iron cluster (n = 6) on a bare TiN(111) substrate with an titanium-terminated surface (lowest in energy among the heaped or upright isomers) was studied in GGA-PBEsol (remark: the slab's magnetism may be an artefact), where its d_min(Fe-Fe) in the cluster equals 2.23 Å, its shortest distance to a surface Ti atom equals 2.44 Å, its net atomic charge summed over the cluster, Bader method equals -2.65 e, its cluster-projected net spin moment, Hirshfeld scheme equals 15.0 μB and its cluster–substrate binding energy excluding the relaxation of the detached cluster (positive = bound) equals 14.12 eV.